Calculated properties

Crystal & System & Theory & ΔH(298 K) of reaction [eV] \\
\hline
reaction Ni(tmeda)Cl2(g) + 1/2 CH3OH(g) → Ni(s) + tmeda(g) + 1/2 CO(g) + 2 HCl(g) & tmeda: tetramethylethylenediamine & CCSD(T) with measured sublimation enthalpies & 1.96 \\